First-principles data

In5As4Sb in #160 by optB86b-vdW → E_form -0.1 eV/atom
Li2CdSnS3Se in Cm by r2SCAN meta-GGA → electron band mass 0.25 m_e
TaAg3Zn2 in P4/mmm by WC → electronic DOS in a window of about ±0.2 eV centered on the Fermi energy 0.405 states/eV per atom
RbLi2As in #160 by DFT (PBEsol) (remark: without LO-TO splitting) → maximum zone-center phonon frequency (no LO-TO splitting) 434 cm-1